Calculated properties

Formula, System, Method, Remark, Result
Zr adatom on freestanding monolayer 1T-ZrSe2, -, HSE06, "the spin is unsure; such sites, shapes and spins missed their lab check", "M_tot (spin only, q = +2) 0.0 Bohr magnetons"
bare (110) face of molybdenum, "reaction AlMe3 → AlMe2* + Me* (AlMe3 = trimethylaluminium), in-plane cell area 1.12 nm²", RPBE//r²SCAN+rVV10, not checked against measurements, "reaction energy to the adsorbed products, relative to the separated reactants -1.15 eV"